## AgZnInTe3 [I-42d, no. 122], temperature: 300
GGA-PBEsol results
lattice thermal conductivity along c at 300 K by the Boltzmann equation in PBEsol: 2.41 W/(m K)